Si3As4 (space group P-43m, No. 215) by DFT-PBE → harmonic mean of the directional hole effective masses 0.331 mₑ, shear modulus (VRH average) 38.15 GPa, Hill-averaged Young's modulus 93.81 GPa, C11 96.33 GPa, C12 38.47 GPa
ZnMgBa4As4 (space group I222, No. 23) by PBE+D3(BJ) (remark: doubtful) → harmonic mean of the directional hole effective masses 0.372 mₑ
GaInS2 (space group R3m, No. 160) by PBE+D3(BJ) → harmonic mean of the directional hole effective masses 0.304 mₑ, shear modulus (VRH average) 19.78 GPa, Hill-averaged Young's modulus 49.11 GPa, C11 90.16 GPa, C12 25.92 GPa
Al2AsSb (space group P-4m2, No. 115) by DFT (LDA) → harmonic mean of the directional hole effective masses 0.177 mₑ
beta-Si3N4 (space group P63/m), -1.2% uniaxial strain along [1-100] by DFT-PBEsol → harmonic mean of the directional hole effective masses 0.997 mₑ, E_strain 1.497 meV per atom, axial stress under uniaxial loading (tensile positive) -3.704 GPa
GaInP2 (space group Pmn21, No. 31), +2% uniaxial strain along [100] by DFT (LDA) → harmonic mean of the directional hole effective masses 0.150 mₑ
Zn4SeTe3 (space group P3m1, No. 156) by DFT-PBE → harmonic mean of the directional hole effective masses 0.230 mₑ
Sc2BiLaO6 (space group P3m1, No. 156) by DFT-PBE → harmonic mean of the directional hole effective masses 1.626 mₑ
Ca4GeN4 (space group P21/c, No. 14), +1.5% biaxial strain in the (010) plane by DFT-PBEsol (remark: doubtful) → harmonic mean of the directional hole effective masses 1.090 mₑ
GeBi2Sb2Te7 (space group P3m1, No. 156), -1% biaxial strain in the (0001) plane by rev-vdW-DF2 (remark: doubtful: the gap is so narrow that the bands may be inverted) → harmonic mean of the directional hole effective masses 0.063 mₑ
Ca3PH3 (space group Pm-3m), on the lattice of Ca3PF3 by DFT-PBEsol → harmonic mean of the directional hole effective masses 1.288 mₑ
Al2ScLuO6 (space group R32, No. 155) by DFT-PBE → harmonic mean of the directional hole effective masses 0.885 mₑ